DFT results

LDA gives ZnCd4Se2S3 in C2 (remark: doubtful: it includes the strain energy of another functional's geometry) a mixing enthalpy with respect to I$\bar{4}$ ZnCd$_{4}$Se$_{5}$ and I$\bar{4}$ ZnCd$_{4}$S$_{5}$ of 2.564 meV per atom.